Compound	Symmetry	Theory	Result
tetragonal Fe4TiSi3	P4/mmm	r2SCAN meta-GGA	average on-site force constant of Ti 294 N/m; average on-site force constant of Fe 275 N/m; average on-site force constant of Si 206 N/m
orthorhombic PdS2	Pbca	r2SCAN+rVV10	average on-site force constant of Pd 193 N/m; average on-site force constant of S 187 N/m
monoclinic Nb3CaO8	Cm	r2SCAN meta-GGA	average on-site force constant of Ca 183 N/m; average on-site force constant of Nb 442 N/m; average on-site force constant of O 191 N/m
cubic WMgSrBaO6	F-43m	r2SCAN meta-GGA	average on-site force constant of Ba 138 N/m; average on-site force constant of Sr 69 N/m; average on-site force constant of Mg 163 N/m; average on-site force constant of W 643 N/m; average on-site force constant of O 204 N/m
tetragonal Nb5Ge3	-	r2SCAN meta-GGA	average on-site force constant of Nb 198 N/m; average on-site force constant of Ge 211 N/m
rhombohedral PbRb4Br6	R-3c	r2SCAN+rVV10	average on-site force constant of Rb 25 N/m; average on-site force constant of Pb 76 N/m; average on-site force constant of Br 33 N/m
tetragonal Pd2CaP2	I4/mmm	r2SCAN meta-GGA	average on-site force constant of Ca 73 N/m; average on-site force constant of Pd 69 N/m; average on-site force constant of P 148 N/m
olivine-type Mg2SiSe4	-	r2SCAN meta-GGA	average on-site force constant of Mg 67 N/m; average on-site force constant of Si 248 N/m; average on-site force constant of Se 125 N/m
cubic Ga2Cu3CaSb2O12	Pn-3	r2SCAN meta-GGA	average on-site force constant of Ca 94 N/m; average on-site force constant of Cu 218 N/m; average on-site force constant of Ga 246 N/m; average on-site force constant of Sb 578 N/m; average on-site force constant of O 227 N/m
zinc-blende AlP	F-43m	r2SCAN meta-GGA	average on-site force constant of Al 180 N/m; average on-site force constant of P 199 N/m
trigonal ordered Hg0.5Cd0.5Se	P3m1	r2SCAN+rVV10	average on-site force constant of Hg 67 N/m; average on-site force constant of Cd 87 N/m; average on-site force constant of Se 113 N/m
orthorhombic GeRuS	Pmn2_1	r2SCAN meta-GGA	average on-site force constant of Ge 172 N/m; average on-site force constant of Ru 299 N/m; average on-site force constant of S 227 N/m
MgZn4O5	P3m1	r2SCAN meta-GGA	average on-site force constant of Mg 221 N/m; average on-site force constant of Zn 176 N/m; average on-site force constant of O 206 N/m
cubic AlMn3C	Pm-3m	r2SCAN meta-GGA	average on-site force constant of Mn 170 N/m; average on-site force constant of Al 92 N/m; average on-site force constant of C 267 N/m
alpha-CuNaPO4	-	r2SCAN meta-GGA	average on-site force constant of Na 45 N/m; average on-site force constant of Cu 209 N/m; average on-site force constant of P 970 N/m; average on-site force constant of O 329 N/m
trigonal IrScFeO6	P-31c	r2SCAN+U	average on-site force constant of Fe 141 N/m; average on-site force constant of Sc 227 N/m; average on-site force constant of Ir 682 N/m; average on-site force constant of O 211 N/m
rhombohedral CrSb3P6O24	R3	r2SCAN+U	average on-site force constant of Cr 390 N/m; average on-site force constant of Sb 644 N/m; average on-site force constant of P 1015 N/m; average on-site force constant of O 375 N/m
hexagonal Be5Sc	P6/mmm	r2SCAN meta-GGA	average on-site force constant of Sc 164 N/m; average on-site force constant of Be 135 N/m
corundum-type Ta2Mg4O9	-	r2SCAN meta-GGA	average on-site force constant of Mg 163 N/m; average on-site force constant of Ta 597 N/m; average on-site force constant of O 236 N/m
monoclinic Cu2Al6O17B4	Cm	r2SCAN meta-GGA	average on-site force constant of Cu 222 N/m; average on-site force constant of Al 353 N/m; average on-site force constant of B 648 N/m; average on-site force constant of O 364 N/m
trigonal Cu6La6O17	P312	r2SCAN meta-GGA	average on-site force constant of La 179 N/m; average on-site force constant of Cu 306 N/m; average on-site force constant of O 158 N/m
trigonal NbHfLaO6	P-31c	r2SCAN meta-GGA	average on-site force constant of La 136 N/m; average on-site force constant of Hf 381 N/m; average on-site force constant of Nb 456 N/m; average on-site force constant of O 196 N/m
monoclinic GaCd2AgSe2S2	Cm	r2SCAN+rVV10	average on-site force constant of Ag 45 N/m; average on-site force constant of Cd 103 N/m; average on-site force constant of Ga 139 N/m; average on-site force constant of Se 134 N/m; average on-site force constant of S 120 N/m
rhombohedral MoIn6O12	R-3	r2SCAN meta-GGA	average on-site force constant of In 252 N/m; average on-site force constant of Mo 456 N/m; average on-site force constant of O 196 N/m
A15 RhNb3	-	r2SCAN meta-GGA	average on-site force constant of Nb 178 N/m; average on-site force constant of Rh 131 N/m
h-BN	P6_3/mmc	r2SCAN+rVV10	average on-site force constant of B 632 N/m; average on-site force constant of N 655 N/m
tetragonal C8H8Cl2CoN4	I4_122	r2SCAN+rVV10	average on-site force constant of Co 144 N/m; average on-site force constant of C 834 N/m; average on-site force constant of N 633 N/m; average on-site force constant of H 235 N/m; average on-site force constant of Cl 54 N/m
CaY2O4	Fd-3m	r2SCAN meta-GGA	average on-site force constant of Ca 130 N/m; average on-site force constant of Y 253 N/m; average on-site force constant of O 150 N/m
triclinic CoNa3O3	P-1	r2SCAN+U	average on-site force constant of Na 63 N/m; average on-site force constant of Co 339 N/m; average on-site force constant of O 163 N/m
tetragonal BiCaSe2F	P4/nmm	r2SCAN+rVV10	average on-site force constant of Ca 78 N/m; average on-site force constant of Bi 110 N/m; average on-site force constant of Se 79 N/m; average on-site force constant of F 71 N/m
KIn(TeO3)2	Pnma	r2SCAN meta-GGA	average on-site force constant of K 42 N/m; average on-site force constant of In 249 N/m; average on-site force constant of Te 512 N/m; average on-site force constant of O 210 N/m
orthorhombic NiC2N4H2	Pnnm	r2SCAN meta-GGA	average on-site force constant of Ni 179 N/m; average on-site force constant of C 927 N/m; average on-site force constant of N 625 N/m; average on-site force constant of H 256 N/m